Compound, Space group, System, Method, Remark, Result
intermetallic Pd2Al(100) surface, "Pnma, No. 62", 10.8 Å film, DFT-r2SCAN, -, mean nearest-neighbour (NN) spacing 2.549 Å; film thickness t from the outermost nuclear positions 10.05 Å; minimum interatomic distance 2.507 Å
calcium silver germanide (CaAg2Ge2), "I4/mmm, No. 139", "(100)-oriented surface, 8.6 Å film", DFT-r2SCAN, -, mean nearest-neighbour (NN) spacing 2.625 Å; film thickness t from the outermost nuclear positions 6.776 Å; minimum interatomic distance 2.367 Å
yttrium platinum phosphide (Y2Pt6P), "R-3m, No. 166", "(0001)-oriented surface, 11.3 Å film", DFT-r2SCAN, -, mean nearest-neighbour (NN) spacing 2.480 Å; film thickness t from the outermost nuclear positions 8.976 Å; minimum interatomic distance 2.346 Å
lanthanum rhodium antimonide (LaRhSb2), "P4/nmm, No. 129", "(101)-oriented surface, 12.0 Å film", DFT-r2SCAN, -, mean nearest-neighbour (NN) spacing 2.816 Å; film thickness t from the outermost nuclear positions 11.37 Å; minimum interatomic distance 2.537 Å
Ti3Cu4Ge2, P-62m, "(10-10) surface, 21.2 Å film", DFT-r2SCAN, -, mean nearest-neighbour (NN) spacing 2.440 Å; film thickness t from the outermost nuclear positions 19.94 Å; minimum interatomic distance 2.359 Å
intermetallic HfPd2Cu(100) surface, "I4/mmm, No. 139", 5.9 Å film, DFT-r2SCAN, -, mean nearest-neighbour (NN) spacing 2.726 Å; film thickness t from the outermost nuclear positions 3.897 Å; minimum interatomic distance 2.697 Å
intermetallic YbGa2Al2(100) surface, "I4/mmm, No. 139", 4.1 Å film, DFT-r2SCAN, doubtful, mean nearest-neighbour (NN) spacing 2.698 Å; film thickness t from the outermost nuclear positions 2.327 Å; minimum interatomic distance 2.594 Å
ZrSn3Se8, P2/m, "sheet, 2 layers", HSE06+D3, -, mean nearest-neighbour (NN) spacing 2.689 Å; z_max − z_min of the atomic positions 9.572 Å; mean layer spacing 6.397 Å
terbium palladium germanide (TbPd2Ge2), "I4/mmm, No. 139", "(100)-oriented surface, 4.2 Å film", DFT-PBEsol, -, mean nearest-neighbour (NN) spacing 2.525 Å; film thickness t from the outermost nuclear positions 2.695 Å; minimum interatomic distance 2.446 Å
niobium vanadium carbide (NbVC), "Pnma, No. 62", "(100)-oriented surface, 15.7 Å film", DFT-r2SCAN, -, mean nearest-neighbour (NN) spacing 2.065 Å; film thickness t from the outermost nuclear positions 14.41 Å; minimum interatomic distance 2.023 Å
rhenium telluride (ReTe2), "Pa-3, No. 205", "(001)-oriented surface, 9.8 Å film", DFT-r2SCAN, -, mean nearest-neighbour (NN) spacing 2.631 Å; film thickness t from the outermost nuclear positions 8.235 Å; minimum interatomic distance 2.573 Å
intermetallic Ca2Zn3Al(10-10) surface, "P63/mmc, No. 194", 14.5 Å film, DFT-r2SCAN, -, mean nearest-neighbour (NN) spacing 2.830 Å; film thickness t from the outermost nuclear positions 13.27 Å; minimum interatomic distance 2.639 Å
intermetallic Ag3Cu2(110) surface, "I4/mmm, No. 139", 4.0 Å film, DFT-r2SCAN, -, mean nearest-neighbour (NN) spacing 2.549 Å; film thickness t from the outermost nuclear positions 2.077 Å; minimum interatomic distance 2.335 Å
intermetallic CoNi3(100) surface, "Imm2, No. 44", 4.9 Å film, DFT-PBEsol, -, mean nearest-neighbour (NN) spacing 2.368 Å; film thickness t from the outermost nuclear positions 3.498 Å; minimum interatomic distance 2.325 Å
strontium platinum arsenide (SrPt2As2), "P21/c, No. 14", "(010)-oriented surface, 8.9 Å film", DFT-r2SCAN, -, mean nearest-neighbour (NN) spacing 2.613 Å; film thickness t from the outermost nuclear positions 7.111 Å; minimum interatomic distance 2.449 Å
tin phosphide (Sn3P4), "R-3m, No. 166", "(11-20)-oriented surface, 10.2 Å film", DFT-r2SCAN, -, mean nearest-neighbour (NN) spacing 2.361 Å; film thickness t from the outermost nuclear positions 8.453 Å; minimum interatomic distance 2.158 Å
barium ruthenium arsenide (BaRu2As2), -, "thin (101)-oriented layer, about 8 Å thick (on the ordered crystal's own axes), with Sb for the outermost As", DFT-PBEsol, -, mean nearest-neighbour (NN) spacing 2.610 Å; z_max − z_min of the atomic positions 7.216 Å; shortest interatomic distance between a substituted site and the remainder of the film 2.541 Å
RhCaGeSi2(100) surface, "I4mm, No. 107", 6.2 Å film, DFT-r2SCAN, -, mean nearest-neighbour (NN) spacing 2.518 Å; film thickness t from the outermost nuclear positions 4.231 Å; minimum interatomic distance 2.288 Å
Ba2CdP2, Cmc21, "(100) surface, 6.7 Å film", DFT-r2SCAN, -, mean nearest-neighbour (NN) spacing 2.776 Å; film thickness t from the outermost nuclear positions 6.179 Å; minimum interatomic distance 2.458 Å
Al2BP2As(11-20) surface, "P3m1, No. 156", 7.4 Å film, DFT-r2SCAN, -, mean nearest-neighbour (NN) spacing 2.154 Å; film thickness t from the outermost nuclear positions 6.253 Å; minimum interatomic distance 1.913 Å
Co2Ge3O8(110) surface, "C2/m, No. 12", 14.7 Å film, DFT-HSE06, -, mean nearest-neighbour (NN) spacing 1.867 Å; film thickness t from the outermost nuclear positions 13.86 Å; minimum interatomic distance 1.711 Å
Ti4SnN2O, P-6m2, "(11-20) surface, 6.1 Å film", DFT-r2SCAN, -, mean nearest-neighbour (NN) spacing 2.122 Å; film thickness t from the outermost nuclear positions 5.423 Å; minimum interatomic distance 1.949 Å
Hf2S3Se, Pm, "sheet, 2 layers", HSE06+D3, -, mean nearest-neighbour (NN) spacing 2.554 Å; z_max − z_min of the atomic positions 9.226 Å; mean layer spacing 6.194 Å
HfTi2Sb, Cmcm, "(010) surface, 10.0 Å film", DFT-r2SCAN, -, mean nearest-neighbour (NN) spacing 2.786 Å; film thickness t from the outermost nuclear positions 6.680 Å; minimum interatomic distance 2.785 Å
BaZn2Sb2, P4/nmm, "(100) surface, 7.6 Å film", DFT-r2SCAN, -, mean nearest-neighbour (NN) spacing 2.889 Å; film thickness t from the outermost nuclear positions 5.210 Å; minimum interatomic distance 2.685 Å
molybdenum arsenide (Mo2As3), "P21/m, No. 11", "(001)-oriented surface, 8.6 Å film", DFT-r2SCAN, -, mean nearest-neighbour (NN) spacing 2.472 Å; film thickness t from the outermost nuclear positions 8.068 Å; minimum interatomic distance 2.428 Å
Tl2Se3, C2/c, "(010) surface, 9.4 Å film", DFT-r2SCAN, -, mean nearest-neighbour (NN) spacing 2.715 Å; film thickness t from the outermost nuclear positions 7.548 Å; minimum interatomic distance 2.377 Å
Ruddlesden-Popper TiSr2O4(001) surface, "I4/mmm, No. 139", 18.8 Å film, DFT-PBEsol, -, mean nearest-neighbour (NN) spacing 2.114 Å; film thickness t from the outermost nuclear positions 16.47 Å; minimum interatomic distance 1.938 Å
intermetallic CaAuZn3(110) surface, "Cmcm, No. 63", 15.3 Å film, DFT-r2SCAN, -, mean nearest-neighbour (NN) spacing 2.645 Å; film thickness t from the outermost nuclear positions 13.50 Å; minimum interatomic distance 2.513 Å
intermetallic PdIn2(010) surface, "Fddd, No. 70", 12.3 Å film, DFT-r2SCAN, -, mean nearest-neighbour (NN) spacing 2.721 Å; film thickness t from the outermost nuclear positions 11.47 Å; minimum interatomic distance 2.616 Å
intermetallic Pt3Ag2, -, "thin (0001)-oriented layer, about 12 Å thick, with Ni for the outermost Pt", DFT-PBEsol, -, mean nearest-neighbour (NN) spacing 2.663 Å; z_max − z_min of the atomic positions 8.970 Å; shortest interatomic distance between a substituted site and the remainder of the film 2.640 Å
gallium selenide (GaSe2), "P-1, No. 2", "two-dimensional crystal, 1 layer", HSE06+D3, -, mean nearest-neighbour (NN) spacing 2.377 Å; z_max − z_min of the atomic positions 2.972 Å; a 3.839 Å; unit cell dimension b 7.814 Å